Relaxed structures from a DFT study of interstitial Ti in InAlP2 (P-4m2)

They can include metastable forms and reference structures, such as a clean host or a free molecule. Learned potentials proposed many of the starting structures, and made any amorphous part.

A periodic cell (Al12In12P24Ti, charge +4), relaxed in r2SCAN:
49
Lattice="-4.0164 -8.0328 -5.6938 4.0164 -8.0328 5.6938 -8.0328 4.0164 5.6938" pbc="T T T"
Al -6.145 -5.905 -2.852
Ti -4.015 -8.034 -2.849
P -5.991 -8.04 -1.572
P -2.036 -8.031 -1.566
P -2.034 -12.094 -1.545
P -6.021 -3.993 -1.524
P -2.025 -3.975 -1.539
In -8.026 -3.995 0.014
In -4.024 -4.018 0.011
In -4.019 -8.034 0.236
P -7.98 -6.009 1.54
P -7.994 -1.991 1.536
P -4.042 -2.005 1.528
P 0 -14.09 1.566
P -4.017 -10.099 1.583
P -0.028 -10.076 1.572
P -4.017 -5.973 1.594
P -0.022 -5.99 1.566
P 0.007 -1.977 1.561
Al -6.03 -10.04 2.846
Al -9.921 -6.14 2.84
Al -2.126 -2.132 2.842
Al -9.918 -1.891 2.837
Al -2.022 -10.036 2.878
Al -6.016 -6.033 2.885
Al -2.018 -6.037 2.877
Al -6.017 -2.017 2.85
P -5.959 -12.051 4.108
P -5.993 -8.053 4.137
P -2.007 -8.037 4.134
P 1.942 -8.038 4.094
P -6.043 -4.016 4.137
P -5.973 0.02 4.104
P -2.025 -4.046 4.163
In -8.014 -7.92 5.586
In -7.999 -0.115 5.579
In -3.991 -8.012 5.69
In -0.023 -8.037 5.683
In -4.037 -4.036 5.699
In -0.023 -4.017 5.689
In -7.912 -4.02 5.798
In -4.116 -0.018 5.788
P -4.017 -6.028 7.24
P -0.024 -6.03 7.208
P -4.004 -2.036 7.245
Al -6.009 -6.023 8.504
Al -2.012 -6.01 8.504
Al -6.015 -2.019 8.511
In -4.018 -4.015 11.139

A periodic cell (Al12In12P24Ti, charge +2, atomic moments summing to 1.3 μB), relaxed in r2SCAN:
49
Lattice="-4.0164 -8.0328 -5.6938 4.0164 -8.0328 5.6938 -8.0328 4.0164 5.6938" pbc="T T T"
Ti -3.992 -8.012 -2.898
Al -6.056 -5.917 -2.906
P -2.003 -12.069 -1.594
P -5.995 -8.031 -1.552
P -1.977 -8.04 -1.554
P -6.006 -3.989 -1.558
P -2.007 -3.982 -1.596
In -3.995 -12.042 -0.033
In -8.017 -3.992 -0.022
In -3.994 -4.014 -0.033
In -3.985 -8.031 0.153
P 0.014 -13.952 1.484
P 0.004 -10.026 1.505
P -7.976 -6.004 1.515
P 0.01 -5.958 1.518
P -7.996 -1.987 1.512
P -4.012 -2.001 1.5
P 0.006 -2.024 1.508
P -3.989 -10.079 1.554
P -3.984 -5.975 1.554
Al -6.006 -10.032 2.816
Al -1.98 -10.032 2.833
Al -9.938 -6.094 2.809
Al -5.989 -6.009 2.836
Al -1.979 -6.015 2.836
Al -2.067 -2.102 2.809
Al -5.999 -2.006 2.809
Al -9.979 -1.912 2.769
P -5.973 -12.042 4.09
P -5.967 -8.027 4.091
P -1.976 -8.026 4.101
P 1.988 -8.023 4.065
P -5.996 -3.999 4.104
P -1.995 -4.031 4.141
P -5.974 0.017 4.07
In -7.992 -7.927 5.559
In -7.998 -0.03 5.557
In -3.972 -8.011 5.657
In 0.019 -8.025 5.655
In -7.932 -3.966 5.713
In -4.004 -4.015 5.675
In -4.059 0.008 5.708
P -3.997 -6.019 7.211
P 0.011 -6.02 7.195
P -3.988 -2.004 7.215
Al -6.005 -6.013 8.474
Al -1.99 -6.007 8.485
Al -6.003 -2 8.481
In -4.006 -3.952 11.205

A periodic cell (Al12In12P24Ti, atomic moments summing to 2.2 μB), relaxed in r2SCAN:
49
Lattice="-4.0164 -8.0328 -5.6938 4.0164 -8.0328 5.6938 -8.0328 4.0164 5.6938" pbc="T T T"
Al -6.031 -6.049 -2.873
P -2.059 -12.028 -1.585
P -6.014 -8.039 -1.558
P -2.004 -8.019 -1.559
P -5.991 -4.038 -1.583
P -1.993 -4.015 -1.554
In -0.11 -11.959 -0.01
In -8.017 -8.035 0
In -4.01 -8.037 0.003
In -0.002 -8.012 -0.001
In -7.939 -4.092 0.008
In -3.997 -4.026 0
P 0.006 -14.042 1.549
P -3.989 -2.014 1.542
P -0.001 -2.01 1.545
P -4.036 -10.044 1.562
P -0.033 -10.01 1.564
P -8.01 -6.049 1.582
P -4.013 -6.029 1.556
P -0.007 -6.012 1.552
P -7.97 -2.003 1.572
Al -6.048 -10.059 2.842
Al 1.986 -10.06 2.834
Al -10.043 -5.992 2.829
Al -2.008 -6.019 2.848
Al -5.979 -2.026 2.848
Al -1.998 -2.013 2.848
Al -2.041 -10.038 2.861
Al -5.999 -6.022 2.877
Al -10.013 -1.992 2.858
P -6.017 -12.094 4.122
P -6.039 -8.037 4.148
P -2.013 -8.025 4.141
P 1.962 -8.037 4.103
P -2.023 -4.017 4.143
P -6.008 -0.026 4.147
P -6.019 -4.02 4.157
In 3.934 -8.107 5.636
Ti -6.017 -10.05 5.713
In -0.008 -8.039 5.696
In -3.948 -7.938 5.749
In -4.018 -4.001 5.705
In -0.024 -4.015 5.702
In -8.017 -0.001 5.688
P -0.011 -6.033 7.237
P -4.026 -2.001 7.25
P -4.013 -5.979 7.29
Al -6.03 -1.999 8.532
Al -1.99 -6.056 8.564

A periodic cell (Al12In12P24Ti, charge -2, atomic moments summing to 2.3 μB), relaxed in r2SCAN:
49
Lattice="-4.0164 -8.0328 -5.6938 4.0164 -8.0328 5.6938 -8.0328 4.0164 5.6938" pbc="T T T"
Al -6.039 -6.032 -2.866
Al -2.001 -6.025 -2.835
P -2.029 -12.044 -1.569
P -6.024 -8.034 -1.551
P -2.004 -8.034 -1.551
P -6.017 -4.025 -1.559
P -1.996 -4.018 -1.556
In -4.018 -12.055 0.014
In -0.049 -12.018 0.001
In -8.027 -8.028 0.007
In -4.014 -8.027 0.004
In -7.993 -4.051 0.007
In -4.003 -4.013 -0.009
In -0.047 -0.034 -0.017
P -3.984 -2.006 1.549
P 0.011 -2.015 1.549
P -0.026 -14.068 1.628
P -4.018 -10.041 1.552
P -0.022 -10.033 1.562
P -8.018 -6.029 1.565
P -4.011 -6.015 1.554
P 0 -6.024 1.552
P -7.994 -2.003 1.615
Al 1.994 -10.059 2.833
Al -6.026 -10.045 2.832
Al -10.034 -6.009 2.838
Al -2.006 -6.023 2.85
Al -5.999 -2.009 2.833
Al -1.987 -2.006 2.848
Al -2.03 -10.043 2.862
Al -6.011 -6.019 2.875
P -6.019 -12.079 4.073
P -6.025 -8.012 4.073
P -2.008 -8.029 4.143
P 1.988 -8.042 4.117
P -6.015 -4.006 4.142
P -2.011 -4.017 4.145
P -6.011 -0.017 4.143
Ti -6.042 -10.035 5.694
In -3.993 -7.977 5.706
In 0.004 -8.033 5.693
In -8.025 -4.018 5.691
In -4.019 -4.012 5.7
In -8.018 -0.004 5.689
P -0.025 -6.035 7.249
P -4.02 -2.005 7.244
P -4.023 -6.005 7.261
Al -6.019 -2.008 8.539
Al -2.019 -6.04 8.568

A periodic cell (Al12In12P24Ti, charge -1, atomic moments summing to 1.9 μB), relaxed in r2SCAN:
49
Lattice="-4.0164 -8.0328 -5.6938 4.0164 -8.0328 5.6938 -8.0328 4.0164 5.6938" pbc="T T T"
Al -6.014 -6.046 -2.875
P -2.077 -12.031 -1.587
P -6.006 -8.04 -1.562
P -1.999 -8.029 -1.559
P -5.991 -4.035 -1.578
P -1.986 -4.013 -1.558
In -0.12 -11.961 -0.028
In -8.012 -8.031 -0.004
In -4.005 -8.041 0.005
In -7.947 -4.083 0.015
In -3.992 -4.023 -0.005
P -0.011 -6.015 1.547
P -3.983 -2.014 1.545
P 0.004 -2.006 1.536
P 0.031 -14.036 1.569
P -4.042 -10.041 1.575
P -0.038 -10.015 1.562
P -8.007 -6.051 1.58
P -4.006 -6.028 1.553
P -7.962 -2.008 1.584
Al 1.983 -10.057 2.832
Al -10.041 -5.997 2.824
Al 1.995 -6.016 2.834
Al -5.981 -2.022 2.845
Al -1.989 -2.013 2.844
Al -6.063 -10.058 2.855
Al -2.042 -10.037 2.867
Al -5.991 -6.029 2.877
Al -2.008 -6.02 2.852
Al -9.998 -1.999 2.865
P -6.017 -12.094 4.113
P -6.053 -8.029 4.141
P -2.019 -8.024 4.148
P 1.951 -8.034 4.103
P -6.016 -4.021 4.148
P -2.021 -4.016 4.145
P -6.002 -0.02 4.142
In 3.934 -8.098 5.622
Ti -6.034 -10.052 5.716
In -0.014 -8.037 5.701
In -3.966 -7.949 5.748
In -8.027 -4.002 5.69
In -4.022 -4.007 5.704
In -0.03 -4.014 5.716
In -8.01 0.001 5.684
P -0.004 -6.033 7.245
P -4.032 -2 7.246
P -4.018 -5.982 7.288
Al -1.991 -6.049 8.565

A periodic cell (Al12In12P24Ti, charge -1, atomic moments summing to 2.6 μB), relaxed in r2SCAN:
49
Lattice="-4.0164 -8.0328 -5.6938 4.0164 -8.0328 5.6938 -8.0328 4.0164 5.6938" pbc="T T T"
Al -6.044 -6.032 -2.866
Al -2.001 -6.026 -2.831
P -2.029 -12.041 -1.57
P -6.024 -8.033 -1.551
P -6.016 -4.025 -1.561
P -1.997 -4.019 -1.554
P -2.004 -8.032 -1.547
In -0.054 -12.014 0.002
In -8.026 -8.029 0.006
In -4.014 -8.027 0.003
In -7.987 -4.054 0.007
In -4.004 -4.016 -0.007
In -0.049 -0.041 -0.017
P -4.022 -10.041 1.548
P -3.984 -2.006 1.545
P 0.011 -2.017 1.549
P -0.031 -14.07 1.616
P -0.021 -10.033 1.561
P -8.018 -6.029 1.564
P -4.015 -6.016 1.554
P 0.002 -6.023 1.557
P -7.99 -2.002 1.61
Al 1.996 -10.061 2.833
Al -6.028 -10.043 2.831
Al -10.034 -6.006 2.838
Al -2.007 -6.023 2.846
Al -5.991 -2.009 2.836
Al -1.989 -2.006 2.848
Al -2.031 -10.043 2.857
Al -6.014 -6.012 2.875
P -6.019 -12.082 4.081
P -6.024 -8.007 4.087
P -2.007 -8.03 4.137
P 1.99 -8.045 4.116
P -6.016 -4.004 4.149
P -2.013 -4.016 4.143
P -6.012 -0.018 4.148
Ti -6.04 -10.036 5.7
In -3.984 -7.976 5.706
In 0.002 -8.034 5.689
In -8.028 -4.015 5.696
In -4.017 -4.008 5.702
In -0.004 -4.022 5.701
In -8.021 -0.007 5.691
P -0.026 -6.035 7.242
P -4.019 -2.002 7.244
P -4.02 -6.005 7.261
Al -6.016 -2.008 8.542
Al -2.015 -6.046 8.565

A periodic cell (Al12In12P24Ti, charge +1, atomic moments summing to 1.8 μB), relaxed in r2SCAN with forces of up to 0.11 eV/Å left:
49
Lattice="-4.0164 -8.0328 -5.6938 4.0164 -8.0328 5.6938 -8.0328 4.0164 5.6938" pbc="T T T"
Ti -4.002 -8.011 -2.914
Al -6.04 -5.932 -2.904
P -2.007 -12.05 -1.606
P -6.009 -3.992 -1.559
P -2.017 -3.997 -1.613
P -6.008 -8.024 -1.533
P -1.97 -8.019 -1.535
In -3.99 -12.032 -0.033
In -8.019 -3.998 -0.018
In -3.99 -4.002 -0.034
In -3.978 -8.017 0.142
P 0.007 -13.931 1.466
P 0.011 -10.041 1.509
P -7.988 -6.004 1.529
P 0.012 -5.98 1.506
P 0.026 -2.093 1.479
P -8.001 -1.991 1.52
P -3.993 -1.994 1.509
P -3.989 -10.067 1.559
P -3.979 -5.967 1.557
Al -6.007 -10.033 2.822
Al -1.976 -10.033 2.833
Al -9.988 -6.062 2.79
Al -5.989 -6.001 2.827
Al -1.971 -6.006 2.836
Al -2.01 -2.056 2.792
Al -10.008 -1.953 2.775
Al -5.991 -2.005 2.801
P -5.985 -12.045 4.097
P -5.967 -8.018 4.088
P -1.978 -8.021 4.105
P 2 -8.021 4.071
P -5.987 -3.996 4.107
P -1.982 -4.011 4.127
P -5.978 0.01 4.07
In -8.003 -7.944 5.559
In -8.014 -0.041 5.556
In -3.979 -8.016 5.664
In 0.026 -8.021 5.661
In -7.941 -3.994 5.701
In -3.986 -4.007 5.668
In -4.054 0.011 5.706
P -4 -6.013 7.212
P 0.01 -6.01 7.2
P -3.992 -2.002 7.221
Al -6.008 -6.016 8.484
Al -1.992 -6.009 8.49
Al -6.011 -1.995 8.487
In -4.009 -3.991 11.248

A periodic cell (Al12In12P24Ti, charge +3, atomic moments summing to 0.7 μB), relaxed in r2SCAN:
49
Lattice="-4.0164 -8.0328 -5.6938 4.0164 -8.0328 5.6938 -8.0328 4.0164 5.6938" pbc="T T T"
Al -6.127 -5.922 -2.851
Ti -4.016 -8.03 -2.85
P -2.034 -12.085 -1.559
P -6.021 -8.033 -1.553
P -2.01 -8.034 -1.552
P -2.018 -3.986 -1.552
P -6.025 -3.998 -1.525
In -8.027 -3.999 0.02
In -4.016 -4.021 0.002
In 0.073 -8.032 0.102
In -4.016 -8.029 0.209
P -0.006 -14.061 1.541
P -7.996 -1.989 1.541
P -4.041 -2.013 1.531
P -0.004 -2.004 1.542
P -4.014 -10.094 1.575
P -0.024 -10.086 1.558
P -7.989 -6.009 1.552
P -4.017 -5.973 1.593
P -0.018 -5.978 1.557
Al -6.023 -10.042 2.849
Al -9.947 -6.116 2.839
Al -2.109 -2.113 2.841
Al -9.942 -1.911 2.829
Al -2.014 -10.042 2.87
Al -6.018 -6.024 2.886
Al -2.009 -6.028 2.871
Al -6.015 -2.018 2.858
P -5.965 -12.055 4.115
P -5.99 -8.047 4.133
P -2.003 -8.036 4.128
P 1.945 -8.043 4.091
P -5.957 0.013 4.114
P -6.051 -4.014 4.155
P -2.032 -4.038 4.165
In -8.019 -7.966 5.588
In -7.993 -0.068 5.584
In -3.99 -8.015 5.689
In -0.018 -8.042 5.686
In -4.041 -4.031 5.707
In -0.019 -4.019 5.682
In -4.071 -0.019 5.79
P -4.013 -6.03 7.246
P -0.019 -6.029 7.209
P -4.007 -2.036 7.262
Al -6.017 -6.032 8.502
Al -2.003 -6.02 8.512
Al -6.025 -2.017 8.514
In -4.023 -4.017 11.164

A periodic cell (Al12In12P24Ti, charge +2, atomic moments summing to 1.5 μB), relaxed in r2SCAN:
49
Lattice="-4.0164 -8.0328 -5.6938 4.0164 -8.0328 5.6938 -8.0328 4.0164 5.6938" pbc="T T T"
Al -6.034 -6.007 -2.928
Al -1.984 -6.006 -2.814
P -6.198 -8.019 -1.672
P -1.967 -12.058 -1.572
P -1.994 -3.984 -1.575
P -6.019 -4.097 -1.514
P -1.972 -8.018 -1.42
In -4.285 -8.017 -0.195
In -3.93 -12.015 -0.001
In -8.049 -4.008 0.012
In -3.969 -4.02 -0.019
In -0.006 -3.981 -0.006
Ti -1.986 -8.035 1.378
P -3.937 -9.964 1.532
P 0 -10.006 1.527
P -3.933 -6.07 1.516
P -0.002 -6.056 1.523
P -4.002 -1.993 1.481
P 0.032 -14.061 1.564
P -8.008 -5.998 1.568
P -8.019 -2.011 1.559
P 0.05 -1.976 1.557
Al -5.987 -10.004 2.844
Al -5.969 -6.069 2.801
Al -5.987 -1.952 2.789
Al -1.998 -1.995 2.761
Al -10.001 -6.013 2.889
Al -1.971 -5.892 2.947
Al -1.947 -10.166 2.958
P -5.813 -4.006 4.004
P -5.986 -12.026 4.104
P -5.996 -8.017 4.143
P -1.989 -8.032 4.116
P 2.059 -8.021 4.121
P -6.043 0.015 4.124
P -1.944 -3.917 4.161
In -7.694 -4.021 5.534
In 0.067 -8.007 5.65
In -7.981 -12.029 5.671
In -8.007 -8.052 5.686
In -4.017 -8.035 5.705
In -3.927 -3.99 5.725
In -4.097 0.029 5.719
P -3.996 -6.013 7.221
P -0.013 -6.002 7.197
P -3.984 -1.979 7.237
Al -5.995 -5.993 8.524
Al -2 -6.006 8.529
Al -5.991 -2.018 8.53

A periodic cell (Al12In12P24Ti, charge +2, atomic moments summing to 1.4 μB), relaxed in r2SCAN:
49
Lattice="-4.0164 -8.0328 -5.6938 4.0164 -8.0328 5.6938 -8.0328 4.0164 5.6938" pbc="T T T"
Al -6.063 -6.064 -2.83
P -6.095 -4.04 -1.57
P -2.056 -12.056 -1.53
P -6.046 -8.043 -1.513
P -2.037 -8.042 -1.54
P -2.026 -4.033 -1.509
In -0.037 -12.044 0.011
In -4.029 -8.075 0.024
In -0.017 -8.068 0.003
In -4.159 -4.192 -0.021
In -8.055 -4.034 0.036
Ti -2.016 -2.029 0.026
In -8.034 -8.059 0.057
P -3.999 -2.034 1.504
P -0.02 -14.028 1.602
P -4.048 -10.058 1.576
P -0.039 -10.055 1.574
P -4.058 -6.078 1.585
P -0.021 -6.088 1.603
P -8.045 -6.04 1.568
P -8.022 -2.013 1.564
P -0.053 -2.034 1.582
Al -10.029 -2.048 2.838
Al -2.044 -10.054 2.853
Al -6.044 -10.044 2.872
Al -6.059 -6.054 2.884
Al -10.018 -6.036 2.874
Al -2.051 -6.026 2.858
Al 2.004 -6.005 2.857
Al -6.042 -2.046 2.886
Al -2 -2.034 2.99
P -2.093 -8.042 4.126
P -5.989 -0.026 4.14
P -6.025 -12.059 4.155
P -6.069 -8.053 4.168
P 1.968 -8.048 4.181
P -2.053 -4.055 4.183
P -6.037 -4.043 4.157
In -7.957 -11.938 5.715
In -4.073 -8.041 5.712
In -0.16 -7.912 5.683
In -4.056 -4.036 5.734
In -0.037 -4.014 5.722
In -7.931 -0.156 5.704
P -4.035 -6.046 7.271
P -0.041 -6.012 7.283
P -4.034 -2.037 7.283
Al -6.05 -6.025 8.487
Al -2.048 -6.036 8.574

A periodic cell (Al12In12P24Ti, charge +1, atomic moments summing to 2.1 μB), relaxed in r2SCAN:
49
Lattice="-4.0164 -8.0328 -5.6938 4.0164 -8.0328 5.6938 -8.0328 4.0164 5.6938" pbc="T T T"
Al -2.007 -10.023 -2.839
Al -6.028 -6.028 -2.824
P -1.862 -4.019 -1.657
P -2.008 -12.047 -1.573
P -6.029 -8.042 -1.56
P -2.025 -8.031 -1.538
P -6.018 -4.018 -1.509
In -8.255 -4.027 -0.178
In -3.788 -4.032 -0.164
In -0.038 -12.06 0.015
In -7.989 -8.003 0.026
In -4.036 -8.035 0.008
In -0.021 -8.033 0
Ti -6.03 -4.018 1.411
P -0.013 -10.046 1.547
P -0.017 -6.026 1.544
P -0.006 -14.056 1.567
P -4.023 -10.049 1.555
P -8 -5.986 1.575
P -4.056 -6.002 1.558
P -7.985 -2.057 1.556
P -4.05 -2.039 1.551
P -0.008 -1.992 1.561
Al -6.056 -10.039 2.79
Al -2.027 -6.013 2.841
Al 1.985 -6.025 2.845
Al -10.018 -2.061 2.814
Al -2.023 -2.022 2.847
Al -2.015 -10.043 2.857
Al -6.027 -6.146 2.96
Al -6.013 -1.893 2.958
P -6.181 -12.053 4.051
P -2.027 -8.031 4.121
P 1.967 -8.038 4.131
P -6.031 -4.023 4.139
P -1.998 -4.018 4.13
P -6.038 -8.118 4.189
P -5.997 0.079 4.183
In -3.996 -8.071 5.698
In -0.036 -8.04 5.692
In 3.931 -8.026 5.716
In -3.995 -4.008 5.663
In 0.007 -4.014 5.68
In -7.993 0.015 5.735
P -4.027 -6.029 7.192
P 0.006 -6.02 7.241
P -4.052 -2.004 7.22
Al -6.019 -5.993 8.491
Al -2.026 -6.03 8.477

A periodic cell (Al12In12P24Ti, atomic moments summing to 2.1 μB), relaxed in r2SCAN with forces of up to 0.13 eV/Å left:
49
Lattice="-4.0164 -8.0328 -5.6938 4.0164 -8.0328 5.6938 -8.0328 4.0164 5.6938" pbc="T T T"
Al -6.008 -6.054 -2.867
Al -2.007 -10.075 -2.827
P -1.996 -12.092 -1.559
P -6.047 -4.061 -1.574
P -1.996 -4.069 -1.574
P -5.976 -8.059 -1.482
P -2.005 -8.069 -1.538
In -4.025 -4.106 -0.066
In -8.024 -4.063 0.006
In 0.006 -0.049 0.008
In -8.034 -8.078 0.138
In -3.964 -8.055 0.063
In -0.064 -4.057 0.062
P 0.011 -14.105 1.55
P -4.03 -2.094 1.48
P -4.024 -10.086 1.567
P -0.001 -10.089 1.551
P -0.008 -6.08 1.575
P -8.026 -6.033 1.594
P -4.028 -6.029 1.572
P -8.029 -2.056 1.557
P 0.002 -2.036 1.578
Al -2.008 -10.096 2.835
Al -10.033 -2.062 2.837
Ti -4.016 -0.052 2.845
Al -6.015 -10.088 2.882
Al -6.023 -6.058 2.88
Al -2.02 -6.057 2.851
Al 2.007 -6.072 2.855
Al -6.04 -2.068 2.853
Al -2 -2.055 2.855
P -2.044 -8.081 4.1
P 2.043 -8.093 4.115
P -2.032 -4.054 4.131
P -6.015 -12.097 4.154
P -6.013 -8.073 4.154
P -6.018 -4.052 4.159
P -6.076 -0.027 4.227
In -0.004 -8.047 5.558
In -0.01 -3.985 5.64
In -8.025 -8.083 5.699
In -4.003 -8.086 5.71
In -8.023 -4.06 5.702
In -4.015 -4.057 5.706
P -4.007 -6.074 7.24
P 0.003 -6.009 7.163
P -4.005 -2.08 7.289
Al -6.014 -6.08 8.52
Al -2.019 -6.053 8.548

A periodic cell (Al12In12P24Ti, atomic moments summing to 2.3 μB), relaxed in r2SCAN:
49
Lattice="-4.0164 -8.0328 -5.6938 4.0164 -8.0328 5.6938 -8.0328 4.0164 5.6938" pbc="T T T"
Al -6.037 -6.011 -2.85
P -2.181 -8.019 -1.655
P -6.064 -8.022 -1.562
P -6.013 -4 -1.576
P -1.966 -11.934 -1.524
P -2.013 -4.105 -1.513
In -0.234 -8.042 -0.182
In -3.952 -12.019 0.038
In -4.097 -8.007 0.023
In -8.015 -3.998 -0.016
In -4.038 -4.013 0.013
P -0.032 -14.034 1.515
P -8.02 -6.002 1.546
P -0.006 -2.001 1.489
P -4.016 -10.009 1.561
P 0.044 -9.98 1.578
P 0.063 -6.075 1.55
P -4.008 -6.006 1.573
P -8.034 -2.001 1.554
P -4.018 -2.002 1.554
Al -6.037 -10.039 2.847
Al -1.963 -6.07 2.813
Al -10.058 -6.004 2.779
Al -10.073 -1.997 2.786
Al -1.989 -1.962 2.799
Al -1.992 -10.003 2.854
Al -6.021 -6.001 2.873
Al -6.025 -2.005 2.863
Al 2.016 -10.154 2.978
Al 2.024 -5.891 2.977
P -1.828 -4.007 4.028
P -6.009 -12.033 4.132
P -6.019 -8.02 4.13
P 2.007 -8.025 4.12
P -6.037 0.015 4.117
P -2.011 -8.018 4.161
P -6.013 -4.003 4.201
In -3.764 -4.01 5.52
In -8.02 -12.024 5.659
In -7.981 -7.973 5.718
In -4.03 -8.012 5.706
In 0.004 -8.021 5.695
In -8.005 -0.039 5.701
In -4.053 0.003 5.696
Ti -6.014 -4.005 7.104
P -0.009 -6.01 7.239
P -4.045 -2.028 7.247
P -4.049 -5.977 7.251
Al -2.024 -5.994 8.536

A periodic cell (Al12In12P24Ti, charge -2, atomic moments summing to 2.3 μB), relaxed in r2SCAN with forces of up to 0.12 eV/Å left:
49
Lattice="-4.0164 -8.0328 -5.6938 4.0164 -8.0328 5.6938 -8.0328 4.0164 5.6938" pbc="T T T"
Al -6.006 -6.103 -2.899
Al -2.099 -10.219 -2.64
Al -2.162 -5.858 -2.636
P -5.959 -4.078 -1.75
P -2.054 -8.047 -1.583
P -6.05 -8.026 -1.486
P -2.07 -12.212 -1.437
P -2.059 -3.865 -1.437
In 0.01 -12.143 0.044
In -4.023 -8.037 0.031
In -0.038 -8.029 -0.032
In 0.008 -3.973 0.04
In -4.095 -4 0.06
In -7.066 -3.987 0.602
Ti -9.918 -4.022 1.371
P 0.034 -14.205 1.53
P -0.023 -10.056 1.494
P -0.044 -6.026 1.54
P -4.046 -10.06 1.565
P -4.014 -6.042 1.587
P -4.006 -2 1.617
P 0.04 -1.955 1.592
P -8.199 -6.094 1.701
P -8.252 -1.914 1.727
Al -2.012 -10.078 2.806
Al 1.965 -10.049 2.806
Al -6.078 -5.98 2.834
Al 1.961 -6.043 2.826
Al -6.097 -2.076 2.812
Al -2.022 -6.064 2.886
Al -1.981 -1.97 2.886
Al -6.001 -10.105 2.972
P 1.833 -8.05 4.066
P -2.059 -8.093 4.165
P -6.047 -8.024 4.15
P -6.025 -4.016 4.19
P -2.017 -4.027 4.151
P -6.041 -0.049 4.165
P -5.814 -12.073 4.337
In -4.082 -8.054 5.749
In -0.077 -8.07 5.741
In -4.022 -4.009 5.738
In -0.062 -4.073 5.772
In -4.067 0.008 5.756
P -0.045 -6.082 7.289
P -4.003 -6.014 7.302
P -4.005 -2.023 7.322
Al -1.998 -6.006 8.679
In -4.131 -4.103 11.09

A periodic cell (Al12In12P24Ti, charge +2, atomic moments summing to 1.5 μB), relaxed in r2SCAN with forces of up to 0.10 eV/Å left:
49
Lattice="-4.0164 -8.0328 -5.6938 4.0164 -8.0328 5.6938 -8.0328 4.0164 5.6938" pbc="T T T"
Al -2.01 -10.018 -2.839
Al -6.021 -6.031 -2.8
P -1.829 -4.021 -1.679
P -2.003 -12.042 -1.581
P -6.02 -8.057 -1.563
P -2.016 -8.03 -1.541
P -6.021 -4.016 -1.42
In -8.323 -4.017 -0.183
In -3.719 -4.043 -0.16
In -0.048 -12.056 0.021
In -4 -12.044 -0.016
In -4.027 -8.068 0.001
In -7.978 -8.016 0.014
In -0.036 -8.047 0.018
Ti -6.029 -4.022 1.406
P -7.988 -5.964 1.548
P -4.053 -6.002 1.534
P -0.018 -6.028 1.537
P -7.983 -2.066 1.526
P -4.057 -2.06 1.531
P -0.009 -14.046 1.578
P -4.018 -10.06 1.572
P -0.018 -10.057 1.565
P -0.004 -1.991 1.553
Al -6.066 -10.04 2.778
Al -2.018 -6.01 2.84
Al 1.978 -6.022 2.845
Al -10.02 -2.067 2.81
Al -2.012 -2.035 2.845
Al -2.017 -10.037 2.884
Al -6.005 -6.167 2.965
Al -6.027 -1.882 2.962
P -6.223 -12.05 4.036
P -2.028 -8.018 4.127
P 1.956 -8.033 4.135
P -6.035 -4.027 4.127
P -1.994 -4.021 4.13
P -6.049 -8.129 4.192
P -5.992 0.091 4.176
In -4 -8.05 5.686
In -0.041 -8.016 5.697
In 3.906 -8.016 5.727
In -3.982 -4.006 5.663
In -7.978 0.013 5.737
P -4.034 -6.023 7.188
P -4.063 -2.002 7.212
P 0.016 -6.008 7.256
Al -6.02 -5.983 8.493
Al -2.029 -6.023 8.466

A periodic cell (Al12In12P24Ti, atomic moments summing to 2.3 μB), relaxed in r2SCAN:
49
Lattice="-4.0164 -8.0328 -5.6938 4.0164 -8.0328 5.6938 -8.0328 4.0164 5.6938" pbc="T T T"
Al -6.031 -6.017 -2.819
P -1.84 -4.022 -1.664
P -2.005 -12.049 -1.576
P -6.028 -8.036 -1.564
P -2.02 -8.031 -1.53
P -6.024 -4.018 -1.493
In -8.276 -4.041 -0.18
In -3.777 -4.021 -0.174
In -0.03 -12.06 0.013
In -7.989 -7.99 0.025
In -4.041 -8.027 0.014
In -0.001 -8.038 -0.001
Ti -6.024 -4.019 1.413
P -0.017 -6.026 1.544
P -0.002 -14.052 1.575
P -0.011 -10.051 1.554
P -4.026 -10.049 1.556
P -7.995 -5.981 1.579
P -4.056 -5.991 1.557
P -7.979 -2.075 1.551
P -4.053 -2.043 1.555
P -0.006 -1.992 1.563
Al -6.065 -10.047 2.787
Al -2.031 -6.011 2.842
Al 1.987 -6.029 2.843
Al -10.005 -2.068 2.815
Al -2.027 -2.023 2.847
Al -2.017 -10.052 2.864
Al -10.032 -6 2.857
Al -6.023 -6.155 2.976
Al -6.017 -1.888 2.975
P -6.206 -12.052 4.042
P -2.032 -8.033 4.12
P 1.962 -8.038 4.132
P -6.03 -4.026 4.12
P -2.002 -4.017 4.131
P -6.037 -8.138 4.181
P -5.99 0.101 4.17
In -3.999 -8.086 5.704
In -0.045 -8.045 5.696
In 3.927 -8.021 5.719
In -4.011 -4.006 5.66
In 0.008 -4.012 5.677
In -7.977 0.015 5.731
P -4.03 -6.03 7.184
P 0.005 -6.017 7.239
P -4.057 -2 7.211
Al -6.014 -5.993 8.492
Al -2.031 -6.018 8.473
